Computed values

Calculations on an orthorhombic (Pca2_1) HfO2(001) ferroelectric capacitor with Mo(110) electrodes at zero bias (8 cation planes thick, bcc Mo strained to fit the film, abrupt single-domain model, polarization counted from cubic fluorite, polarized from bottom to top, with one O moved from the film's outermost layer into the electrode at the top interface, one per 79 Å², neutral cell, planes counted from the interface that the polarization points away from) with r2SCAN+rVV10 (remark: not checked against measurements) yield a cation–anion polar displacement along the film normal in cation plane 2 of 0.27 angstrom, a cation–anion polar displacement along the film normal in cation plane 3 of 0.29 angstrom, a cation–anion polar displacement along the film normal in cation plane 4 of 0.29 angstrom, a cation–anion polar displacement along the film normal in cation plane 5 of 0.29 angstrom, a cation–anion polar displacement along the film normal in cation plane 6 of 0.30 angstrom and a cation–anion polar displacement along the film normal in cation plane 7 of 0.30 angstrom.
With r2SCAN+rVV10, we obtain for an orthorhombic (Pca2_1) Hf0.5Zr0.5O2(001) ferroelectric capacitor with Mo(110) electrodes at zero bias (8 cation planes thick, ordered alloy, bcc Mo strained to fit the film, abrupt single-domain model, polarization counted from cubic fluorite, polarized from bottom to top, with one added O atom in the top electrode, one per 79 Å², neutral cell, planes counted from the interface that the polarization points away from) (remark: not checked against measurements) a cation–anion polar displacement along the film normal in cation plane 2 of 0.27 angstrom, a cation–anion polar displacement along the film normal in cation plane 3 of 0.28 angstrom, a cation–anion polar displacement along the film normal in cation plane 4 of 0.29 angstrom, a cation–anion polar displacement along the film normal in cation plane 5 of 0.29 angstrom, a cation–anion polar displacement along the film normal in cation plane 6 of 0.29 angstrom and a cation–anion polar displacement along the film normal in cation plane 7 of 0.29 angstrom.
With r2SCAN+rVV10, we obtain for a shorted capacitor of polar (Pca21) Hf0.5Zr0.5O2 (001) between Ti-ended TiN(111) electrodes (8 cation planes thick, ordered alloy, rock-salt TiN strained to fit the film, abrupt single-domain model, polarization counted from cubic fluorite, polarized from bottom to top, with one added H atom between cation planes 5 and 6 from the bottom, one per 79 Å², neutral cell, planes counted from the interface that the polarization points away from) (remark: not checked against measurements; the film became distorted at an interface) a cation–anion polar displacement along the film normal in cation plane 2 of 0.27 angstrom, a cation–anion polar displacement along the film normal in cation plane 3 of 0.28 angstrom, a cation–anion polar displacement along the film normal in cation plane 4 of 0.29 angstrom, a cation–anion polar displacement along the film normal in cation plane 5 of 0.29 angstrom, a cation–anion polar displacement along the film normal in cation plane 6 of 0.23 angstrom and a cation–anion polar displacement along the film normal in cation plane 7 of 0.14 angstrom.
With r2SCAN+rVV10, we obtain for a shorted capacitor of polar (Pca21) HfO2 (001) between Hf-ended HfN(111) electrodes (8 cation planes thick, rock-salt HfN strained to fit the film, abrupt single-domain model, polarization counted from cubic fluorite, planes counted from the interface that the polarization points away from) (remark: not checked against measurements; the electrode is strained by up to 5.8%) a cation–anion polar displacement along the film normal in cation plane 2 of 0.30 angstrom, a cation–anion polar displacement along the film normal in cation plane 3 of 0.31 angstrom, a cation–anion polar displacement along the film normal in cation plane 4 of 0.31 angstrom, a cation–anion polar displacement along the film normal in cation plane 5 of 0.31 angstrom, a cation–anion polar displacement along the film normal in cation plane 6 of 0.32 angstrom and a cation–anion polar displacement along the film normal in cation plane 7 of 0.32 angstrom.
With r2SCAN+rVV10, we obtain for a ferroelectric Pca2_1 ZrO2(001) film sandwiched between Ti-terminated TiN(111) electrodes under short-circuit conditions (8 cation planes thick, rock-salt TiN strained to fit the film, abrupt single-domain model, polarization counted from cubic fluorite, with 1/2 O removed and 1/2 F added for each outermost cation at its top interface, polarized away from the top interface, planes counted from the interface that the polarization points away from) (remark: not checked against measurements) a cation–anion polar displacement along the film normal in cation plane 2 of 0.25 angstrom, a cation–anion polar displacement along the film normal in cation plane 3 of 0.26 angstrom, a cation–anion polar displacement along the film normal in cation plane 4 of 0.26 angstrom, a cation–anion polar displacement along the film normal in cation plane 5 of 0.26 angstrom, a cation–anion polar displacement along the film normal in cation plane 6 of 0.25 angstrom and a cation–anion polar displacement along the film normal in cation plane 7 of 0.23 angstrom.
With r2SCAN+rVV10, we obtain for an orthorhombic (Pca2_1) HfO2(001) ferroelectric capacitor with Ir(110) electrodes at zero bias (8 cation planes thick, fcc Ir strained to fit the film, abrupt single-domain model, polarization counted from cubic fluorite, polarized from bottom to top, with one O moved from the film's outermost layer into the electrode at the bottom interface, one per 79 Å², neutral cell, planes counted from the interface that the polarization points away from) (remark: not checked against measurements) a cation–anion polar displacement along the film normal in cation plane 2 of 0.30 angstrom, a cation–anion polar displacement along the film normal in cation plane 3 of 0.31 angstrom, a cation–anion polar displacement along the film normal in cation plane 4 of 0.31 angstrom, a cation–anion polar displacement along the film normal in cation plane 5 of 0.31 angstrom, a cation–anion polar displacement along the film normal in cation plane 6 of 0.32 angstrom and a cation–anion polar displacement along the film normal in cation plane 7 of 0.33 angstrom.
Calculations on a shorted capacitor of polar (Pca21) Hf0.5Zr0.5O2 (001) on Ti-ended TiN(111) and under Au(111) (8 cation planes thick, ordered alloy, rock-salt TiN and fcc Au strained to fit the film, abrupt single-domain model, polarization counted from cubic fluorite, polarized toward the top interface, planes counted from the interface that the polarization points away from) with r2SCAN+rVV10 (remark: not checked against measurements; an electrode reconstructed) yield a cation–anion polar displacement along the film normal in cation plane 2 of 0.36 angstrom, a cation–anion polar displacement along the film normal in cation plane 3 of 0.38 angstrom, a cation–anion polar displacement along the film normal in cation plane 4 of 0.38 angstrom, a cation–anion polar displacement along the film normal in cation plane 5 of 0.39 angstrom, a cation–anion polar displacement along the film normal in cation plane 6 of 0.40 angstrom and a cation–anion polar displacement along the film normal in cation plane 7 of 0.42 angstrom.
Calculations on an orthorhombic (Pca2_1) HfO2(001) ferroelectric capacitor with W(110) electrodes at zero bias (8 cation planes thick, bcc W strained to fit the film, abrupt single-domain model, polarization counted from cubic fluorite, with 1 O added for each outermost cation at its top interface, polarized toward the top interface, planes counted from the interface that the polarization points away from) with r2SCAN+rVV10 (remark: not checked against measurements) yield a cation–anion polar displacement along the film normal in cation plane 2 of 0.27 angstrom, a cation–anion polar displacement along the film normal in cation plane 3 of 0.28 angstrom, a cation–anion polar displacement along the film normal in cation plane 4 of 0.28 angstrom, a cation–anion polar displacement along the film normal in cation plane 5 of 0.28 angstrom, a cation–anion polar displacement along the film normal in cation plane 6 of 0.28 angstrom and a cation–anion polar displacement along the film normal in cation plane 7 of 0.28 angstrom.